Calculated properties

- monoclinic Sr₂Si₃O₈ (space group P2₁): HSE06 hybrid DFT mean atomic volume 14.5 Å³ per atom
- hexagonal ZnRa₂TeO₆ (space group P6₃mc): r2SCAN meta-GGA net magnetization 0.00 Bohr magnetons per atom